Simulation summary

1. Sr<sub>3</sub>Rh<sub>4</sub>Si<sub>4</sub> (Immm): r²SCAN mean net atomic charge of Sr from Bader analysis 1.37 e, mean net atomic charge of Rh from Bader analysis -1.13 e, mean net atomic charge of Si from Bader analysis 0.10 e
2. samarium(III) selenite (Sm<sub>2</sub>(SeO<sub>3</sub>)<sub>3</sub>) (P-1): r²SCAN mean net atomic charge of Sm from Bader analysis 2.32 e, mean net atomic charge of Se from Bader analysis 2.07 e, mean net atomic charge of O from Bader analysis -1.20 e
3. Cu<sub>2</sub>TiF<sub>8</sub> (C2/m): r2SCAN+U mean net atomic charge of Cu from Bader analysis 1.48 e, mean net atomic charge of Ti from Bader analysis 2.60 e, mean net atomic charge of F from Bader analysis -0.70 e
4. CeNi<sub>9</sub>Si<sub>4</sub> (I4/mcm): r²SCAN mean net atomic charge of Ce from Bader analysis 1.63 e, mean net atomic charge of Ni from Bader analysis -0.32 e, mean net atomic charge of Si from Bader analysis 0.31 e
5. Cu<sub>4</sub>Zn<sub>4</sub>Ga (I4/mmm): r²SCAN mean net atomic charge of Cu from Bader analysis -0.10 e, mean net atomic charge of Zn from Bader analysis 0.12 e, mean net atomic charge of Ga from Bader analysis -0.05 e
6. C<sub>9</sub>H<sub>13</sub>ClCuN<sub>2</sub>O<sub>3</sub> (P2<sub>1</sub>): r2SCAN+rVV10 mean net atomic charge of N from Bader analysis -1.32 e, mean net atomic charge of H from Bader analysis 0.20 e, mean net atomic charge of Cu from Bader analysis 1.09 e, mean net atomic charge of C from Bader analysis 0.37 e, mean net atomic charge of O from Bader analysis -1.24 e, mean net atomic charge of Cl from Bader analysis -0.67 e
7. Sc<sub>7</sub>CCl<sub>12</sub> (R3): r²SCAN mean net atomic charge of Sc from Bader analysis 1.69 e, mean net atomic charge of C from Bader analysis -2.52 e, mean net atomic charge of Cl from Bader analysis -0.77 e
8. NdMoReO<sub>8</sub> (P2<sub>1</sub>/c): r²SCAN mean net atomic charge of Nd from Bader analysis 2.38 e, mean net atomic charge of Mo from Bader analysis 2.75 e, mean net atomic charge of Re from Bader analysis 2.98 e, mean net atomic charge of O from Bader analysis -1.01 e
9. C<sub>12</sub>H<sub>12</sub>N<sub>4</sub>O<sub>7</sub> (P2<sub>1</sub>): r2SCAN+rVV10 mean net atomic charge of C from Bader analysis 0.34 e, mean net atomic charge of H from Bader analysis 0.22 e, mean net atomic charge of O from Bader analysis -0.82 e, mean net atomic charge of N from Bader analysis -0.26 e
10. Zr<sub>2</sub>CoH<sub>5</sub> (P4/ncc): r²SCAN mean net atomic charge of Zr from Bader analysis 1.68 e, mean net atomic charge of Co from Bader analysis -0.11 e, mean net atomic charge of H from Bader analysis -0.65 e
11. Ag<sub>4</sub>AuGa<sub>3</sub> (I4/mmm): r²SCAN mean net atomic charge of Ag from Bader analysis -0.04 e, mean net atomic charge of Au from Bader analysis -0.56 e, mean net atomic charge of Ga from Bader analysis 0.23 e
12. Sr<sub>2</sub>Rh<sub>5</sub>Cu<sub>12</sub> (R-3m): r²SCAN mean net atomic charge of Sr from Bader analysis 1.37 e, mean net atomic charge of Rh from Bader analysis -0.39 e, mean net atomic charge of Cu from Bader analysis -0.07 e
13. Rb2HgHfI6 (R-3): r2SCAN+rVV10 mean net atomic charge of Rb from Bader analysis 0.86 e, mean net atomic charge of Hg from Bader analysis -0.06 e, mean net atomic charge of Hf from Bader analysis 2.09 e, mean net atomic charge of I from Bader analysis -0.62 e
14. Sc<sub>5</sub>SiS<sub>5</sub> (C2/m): r²SCAN mean net atomic charge of Sc from Bader analysis 1.73 e, mean net atomic charge of Si from Bader analysis -1.82 e, mean net atomic charge of S from Bader analysis -1.37 e
15. CaTiVO<sub>5</sub> (C2/c): r2SCAN+U mean net atomic charge of Ca from Bader analysis 1.64 e, mean net atomic charge of Ti from Bader analysis 2.41 e, mean net atomic charge of V from Bader analysis 2.12 e, mean net atomic charge of O from Bader analysis -1.23 e
16. Na<sub>3</sub>Ba<sub>2</sub>PaS<sub>6</sub> (C2/m): r2SCAN+rVV10 mean net atomic charge of Na from Bader analysis 0.87 e, mean net atomic charge of Ba from Bader analysis 1.46 e, mean net atomic charge of Pa from Bader analysis 2.36 e, mean net atomic charge of S from Bader analysis -1.31 e
17. Sc<sub>3</sub>Mg<sub>3</sub>In<sub>2</sub> (Pm): r²SCAN mean net atomic charge of Sc from Bader analysis 1.13 e, mean net atomic charge of Mg from Bader analysis 0.73 e, mean net atomic charge of In from Bader analysis -2.80 e
18. Ba<sub>6</sub>PdPtAu (P-31c): r²SCAN mean net atomic charge of Ba from Bader analysis 0.90 e, mean net atomic charge of Pd from Bader analysis -1.71 e, mean net atomic charge of Pt from Bader analysis -1.88 e, mean net atomic charge of Au from Bader analysis -1.71 e
19. La<sub>2</sub>PdAl<sub>3</sub> (P6<sub>3</sub>/mmc): r²SCAN mean net atomic charge of La from Bader analysis 1.09 e, mean net atomic charge of Pd from Bader analysis -1.96 e, mean net atomic charge of Al from Bader analysis -0.07 e
20. La<sub>7</sub>Ru<sub>2</sub>Ge<sub>2</sub> (Imm2): r²SCAN mean net atomic charge of La from Bader analysis 1.06 e, mean net atomic charge of Ru from Bader analysis -1.87 e, mean net atomic charge of Ge from Bader analysis -1.85 e
21. La3BiTe3 (R-3): r2SCAN+rVV10 mean net atomic charge of La from Bader analysis 1.64 e, mean net atomic charge of Bi from Bader analysis -1.35 e, mean net atomic charge of Te from Bader analysis -1.19 e
22. MnSO4 (P-1): r2SCAN+U mean net atomic charge of Mn from Bader analysis 1.63 e, mean net atomic charge of S from Bader analysis 4.08 e, mean net atomic charge of O from Bader analysis -1.43 e
23. ScZrFe4 (F-43m): r²SCAN mean net atomic charge of Sc from Bader analysis 1.43 e, mean net atomic charge of Zr from Bader analysis 1.28 e, mean net atomic charge of Fe from Bader analysis -0.68 e
24. YPd<sub>2</sub>Au<sub>5</sub> (Pbam): r²SCAN mean net atomic charge of Y from Bader analysis 1.83 e, mean net atomic charge of Pd from Bader analysis -0.16 e, mean net atomic charge of Au from Bader analysis -0.30 e
25. SrMg<sub>2</sub>PtIn (I4mm): r²SCAN mean net atomic charge of Sr from Bader analysis 1.38 e, mean net atomic charge of Mg from Bader analysis 1.41 e, mean net atomic charge of Pt from Bader analysis -2.69 e, mean net atomic charge of In from Bader analysis -1.51 e
26. FePd<sub>6</sub>Zn<sub>2</sub> (P4<sub>2</sub>/mnm): r²SCAN mean net atomic charge of Fe from Bader analysis 0.83 e, mean net atomic charge of Pd from Bader analysis -0.31 e, mean net atomic charge of Zn from Bader analysis 0.51 e
27. BaLa<sub>4</sub>Cr<sub>4</sub>TiO<sub>15</sub> (Cmmm): r2SCAN+U mean net atomic charge of Ba from Bader analysis 1.56 e, mean net atomic charge of La from Bader analysis 2.16 e, mean net atomic charge of Cr from Bader analysis 1.87 e, mean net atomic charge of Ti from Bader analysis 2.35 e, mean net atomic charge of O from Bader analysis -1.34 e
28. Rb4Mg3H10 (Cmce): r²SCAN mean net atomic charge of Rb from Bader analysis 0.80 e, mean net atomic charge of Mg from Bader analysis 1.65 e, mean net atomic charge of H from Bader analysis -0.81 e
29. PdRhO<sub>2</sub> (R-3m): r²SCAN mean net atomic charge of Pd from Bader analysis 0.46 e, mean net atomic charge of Rh from Bader analysis 1.40 e, mean net atomic charge of O from Bader analysis -0.93 e
30. SrCu<sub>4</sub>Ga<sub>6</sub> (P-6m2): r²SCAN mean net atomic charge of Sr from Bader analysis 1.35 e, mean net atomic charge of Cu from Bader analysis -0.39 e, mean net atomic charge of Ga from Bader analysis 0.04 e
31. rubidium chlorate (RbClO<sub>3</sub>) (R3m): r²SCAN mean net atomic charge of Rb from Bader analysis 0.90 e, mean net atomic charge of Cl from Bader analysis 2.15 e, mean net atomic charge of O from Bader analysis -1.02 e
32. Gd<sub>2</sub>Cu<sub>2</sub>O<sub>2</sub>TeSe (P4mm): r²SCAN mean net atomic charge of Gd from Bader analysis 2.05 e, mean net atomic charge of Cu from Bader analysis 0.29 e, mean net atomic charge of O from Bader analysis -1.37 e, mean net atomic charge of Te from Bader analysis -0.91 e, mean net atomic charge of Se from Bader analysis -1.04 e